Simulation summary

We ran G₀W₀@r2SCAN on Br<sub>2</sub>NbSe<sub>2</sub> in C2/m and found that its computed band gap by G0W0 is 2.02 eV.

We ran HSE06 on K3VO4 in P213 and found that its computed band gap is 5.7 eV.

We ran our DFT code (PBEsol) on Si: silicon with 3 B added and 4 Si removed, in charge state −2, structure 44e415 and found that its energy from the start is -2.66 eV.

We ran r2SCAN on a (10-11) slab of Cs-Pd-Bi compound Cs<sub>2</sub>Pd<sub>3</sub>Bi in R-3m and found that its surface energy is 0.1 J/m².

We ran r2SCAN on lithium samarium copper phosphide (LiSmCu<sub>2</sub>P<sub>2</sub>) in P-3m1 and found that its volume is 15 Å³ per atom.

When Ba2LaSbO6 in R-3 is calculated with r2SCAN, the volume is 16 Å³ per atom.

We ran HSE (33% exact exchange) defect and phase energies in mass action on InP:Mg (N_Mg = 10^17.3 cm⁻³, T<sub>growth</sub> = 950 °C, anion share = 0) and found that its log10 of the solubility per cm³ is 19.67 and its supersaturation is -0.543 eV.

We ran r2SCAN+rVV10 on zirconium tin sulfide (Zr<sub>2</sub>Sn<sub>2</sub>S<sub>7</sub>) in R-3m and found that its density is 4.23 g/cm³, its energy above competing phases is 52 meV/atom, its cohesive energy is 4.85 eV/atom and its states at Fermi level is 0.22 per eV per atom.

When thorium zirconium iridium antimonide (ThZrIr<sub>2</sub>Sb<sub>2</sub>) in Pmn2<sub>1</sub> is calculated with r2SCAN+D4, the computed least direct gap is 1.14 eV.

When sodium barium oxide (Na<sub>4</sub>BaO<sub>3</sub>) in R-3m (ion: Na, by: vacancy) is calculated with the learned potential PET-MAD (on structures that it relaxed and DFT didn't), the migration barrier for Na by vacancies, by a learned potential is 0.21 eV and the migration barrier for Na by vacancies in all three directions, by a learned potential is 3.50 eV.

When MgZn in Pm-3m is calculated with r2SCAN, the formation energy is -0.1 eV per atom. As measured, MgZn (phase not stated) has a formation enthalpy of -4 kcal/mol (298 K).

We ran PBE on a (10-10) slab of strontium rhodium boride (SrRh<sub>3</sub>B<sub>2</sub>) in P6/mmm and found that its surface energy is 1.6 J/m².

When Ge with 20% Si, doped with 10^19.7 cm⁻³ Ga, grown at 800 °C is calculated with VASP (PBEsol with hybrid band edges) (remark: in holes, at the solubility limit), the log10 of the doping limit per cm³ is 20.44.

We ran r2SCAN on radium palladium phosphide (RaPdP) in P2<sub>1</sub>3 and found that its formation energy is -1.0 eV per atom.

When InO<sub>8</sub>Sb<sub>2</sub>Sc in C2/c is calculated with r2SCAN, the density is 6.19 g/cm³ and the cohesive energy is 4.99 eV/atom.

We ran HSE06+D3 on silver copper aluminum telluride (AgCuAl<sub>2</sub>Te<sub>4</sub>) in P-4m2 and found that its formation energy is -0.4 eV per atom.

We ran PBEsol Born-Oppenheimer dynamics on the Cd PKA in GaP (ε = −2%) and found that its displacement threshold is 7.39 eV.

When a (210) slab of gallium phosphide (GaP) is calculated with r2SCAN+rVV10, the ionisation energy by the slab's functional is 5.60 eV and the electron affinity by the slab's functional is 3.82 eV. In experiments on GaP (F-43m), the ionisation energy is 5.83 eV (photothreshold). In experiments on GaP (cubic, F-43m), the electron affinity is 4 eV.

When a (111) slab of La-Ag-In compound La<sub>2</sub>AgIn in Fm-3m is calculated with PBE, the surface energy is 0.8 J/m².

We ran r2SCAN+rVV10 on silver tantalum selenide (Ag<sub>3</sub>TaSe<sub>4</sub>) in P-43m and found that its formation energy is -0.4 eV per atom.

We ran r2SCAN on the (310) surface of Sc3SnN in Pm-3m and found that its surface energy is 1.4 J/m².

We ran r2SCAN on CdOSSr in P6<sub>3</sub>mc and found that its computed band gap is 2.4 eV.

When TlBiSb2O8 in C2 is calculated with HSE06, the computed least direct gap is 2.71 eV.

When calcium indium nitride (CaInN) in P4/nmm is calculated with r2SCAN+rVV10, the density is 5.19 g/cm³, the cohesive energy is 3.95 eV/atom and the states at Fermi level is 0.12 per eV per atom.

We ran a learned potential, on a structure that the potential relaxed and DFT didn't on calcium magnesium oxide (Ca<sub>4</sub>MgO<sub>5</sub>) in C2/m and found that its volume by a learned potential, on a structure that it relaxed and DFT didn't is 12.86 Å³ per atom, its formation energy by a learned potential, on a structure that it relaxed and DFT didn't is -3.195 eV per atom and its energy above rivals by a learned potential, on a structure that it relaxed and DFT didn't is 68 meV per atom.

When beta-AlLi<sub>5</sub>O<sub>4</sub> is calculated with DD-r2SCANH, the excess of the least direct gap over the band gap by DD-r2SCANH is 0.03 eV.

We ran HSE06 on BrCuHgS in Pbam and found that its computed band gap is 1.6 eV.

We ran r2SCAN on double perovskite Ba<sub>2</sub>O<sub>6</sub>SbY and found that its density is 6.44 g/cm³, its energy above competing phases is -110 meV/atom and its cohesive energy is 5.73 eV/atom.

When CLuRe<sub>2</sub>Si in Cmcm is calculated with r2SCAN, the magnetic moment is 0.0 μB per atom.

We ran r2SCAN+D4 on F<sub>2</sub>TeTh in Pmma and found that its formation energy is -3.3 eV per atom.

When HfO<sub>2</sub> (monoclinic, (−111) surface, added atoms: 2 F and 1 H, structure ID 782706) is calculated with our DFT code (PBEsol), the energy from the start is -0.51 eV.

When 900 °C-grown WS<sub>2</sub> + 5% MoS<sub>2</sub> alloy (anion share 0.85, Nb dopant at 10^20.46 atoms/cm³) is calculated with VASP (PBEsol), the log10 of the holes per cm³ is 20.46 and the supersaturation is -0.263 eV.